DFT results

When α-HgS is calculated with r²SCAN+rVV10, the S-site V_zz is -12.8 ×10²¹ V/m², the η_Q(S) is 0.48, the modulus of the sulfur nuclear quadrupole coupling e²Qq/h is 21.5 MHz and the highest ν_NQR(S) is 11.2 MHz.
We ran r2SCAN on La3Pd8Cu in R3m and found that its Cu-site V_zz is -2.63 ×10²¹ V/m², its η_Q(Cu) is 0.00, its modulus of the copper nuclear quadrupole coupling e²Qq/h is 14.0 MHz and its highest ν_NQR(Cu) is 7.01 MHz.
We ran r²SCAN+rVV10 on orthorhombic K3TaPo2Se2 in Fmm2 and found that its Se-site V_zz is -2.98 ×10²¹ V/m² and its η_Q(Se) is 0.63.
When MgGa2TeSe6 in C2/c is calculated with r²SCAN+rVV10, the Mg-site V_zz is -0.90 ×10²¹ V/m², the η_Q(Mg) is 0.07, the modulus of the magnesium nuclear quadrupole coupling e²Qq/h is 4.34 MHz, the highest ν_NQR(Mg) is 1.30 MHz, the Ga-site V_zz is 4.97 ×10²¹ V/m² and the η_Q(Ga) is 0.43.
When Bi3SiO7 in P63 is calculated with r2SCAN, the Bi-site V_zz is -23.8 ×10²¹ V/m², the η_Q(Bi) is 0.81, the modulus of the bismuth nuclear quadrupole coupling e²Qq/h is 243 MHz, the highest ν_NQR(Bi) is 38.2 MHz, the Si-site V_zz is -1.38 ×10²¹ V/m² and the η_Q(Si) is 0.00.
When monoclinic Mg2Ag4ZnGa2 in C2/m is calculated with r2SCAN, the Mg-site V_zz is -0.25 ×10²¹ V/m², the η_Q(Mg) is 0.21, the modulus of the magnesium nuclear quadrupole coupling e²Qq/h is 1.21 MHz, the highest ν_NQR(Mg) is 0.359 MHz, the Zn-site V_zz is -4.08 ×10²¹ V/m² and the η_Q(Zn) is 0.14.
When orthorhombic Ni5Rh6Ga in Immm is calculated with r2SCAN, the Ga-site V_zz is -2.89 ×10²¹ V/m², the η_Q(Ga) is 0.10, the modulus of the gallium nuclear quadrupole coupling e²Qq/h is 12.0 MHz and the highest ν_NQR(Ga) is 5.99 MHz.
We ran r²SCAN+U on Ba2YCrO6 in Fm-3m and found that its Cr-site V_zz is -9.93 ×10²¹ V/m², its η_Q(Cr) is 0.00, its modulus of the chromium nuclear quadrupole coupling e²Qq/h is 36.0 MHz, its highest ν_NQR(Cr) is 18.0 MHz, its O-site V_zz is 3.18 ×10²¹ V/m² and its η_Q(O) is 0.74.
We ran r²SCAN+rVV10 on monoclinic C9H6FNO2 in P2_1/c and found that its N-site V_zz is -4.92 ×10²¹ V/m², its η_Q(N) is 0.36, its modulus of the nitrogen nuclear quadrupole coupling e²Qq/h is 2.43 MHz, its highest ν_NQR(N) is 2.04 MHz, its F-site V_zz is 27.5 ×10²¹ V/m² and its η_Q(F) is 0.17.
We ran r2SCAN on tetragonal Y2MnRuSi2 in P-4m2 and found that its Y-site V_zz is -2.97 ×10²¹ V/m², its η_Q(Y) is 0.41, its Mn-site V_zz is 1.65 ×10²¹ V/m², its η_Q(Mn) is 0.00, its modulus of the manganese nuclear quadrupole coupling e²Qq/h is 13.2 MHz and its highest ν_NQR(Mn) is 3.95 MHz.
We ran r2SCAN on Gd3ONSe2 in C2/m and found that its O-site V_zz is -1.60 ×10²¹ V/m², its η_Q(O) is 0.71, its modulus of the oxygen nuclear quadrupole coupling e²Qq/h is 0.992 MHz, its highest ν_NQR(O) is 0.275 MHz, its N-site V_zz is -1.65 ×10²¹ V/m² and its η_Q(N) is 0.09.
We ran r²SCAN+U on triclinic Li2AgPuCl8 in P-1 and found that its Li-site V_zz is 0.072 ×10²¹ V/m², its η_Q(Li) is 0.11, its modulus of the lithium nuclear quadrupole coupling e²Qq/h is 0.070 MHz, its highest ν_NQR(Li) is 0.035 MHz, its Ag-site V_zz is -4.97 ×10²¹ V/m² and its η_Q(Ag) is 0.25.